DFT results

The reaction H(g) + Cl* → HCl(g) (abstraction by a radical) at a surface Si atom on Cl-passivated Si(111) (surface cell area 1.15 nm²) was studied in r2SCAN+rVV10 (remark: not checked against measurements), where its adsorption energy prior to reaction, negative for binding equals -0.05 eV, its net reaction energy including product desorption, from separated reactants to separated products equals -0.40 eV, its energy change from separated reactants to products still adsorbed on the surface equals -0.65 eV and its energy cost of desorbing the gaseous product from the surface equals 0.25 eV.